Simulation summary

SrRuO3 (monostrontium ruthenate) (space group C2/m), (100)-oriented surface, terminated by O over Sr, from the bulk band edges by HSE06 → conduction band minimum below the vacuum level 3.19 eV